According to r2SCAN+rVV10, RbPtBi (I4/mmm, tetragonal) has a net magnetic moment of 0.00 μB/atom. According to r2SCAN+rVV10, N-phase NaNbO3 has a net magnetic moment of 0.00 μB/atom. At the r2SCAN level, NaSr2Y2Os6Si6 (Amm2, orthorhombic) shows a net magnetic moment of 0.00 μB/atom. According to r2SCAN, Ca3Ga2N4 (I41/acd) has a net magnetic moment of 0.00 μB/atom.